Q: What does r2SCAN meta-GGA give for Ag1 Ir1 Sr6 in P-31c?
A: The bulk modulus is 17 GPa.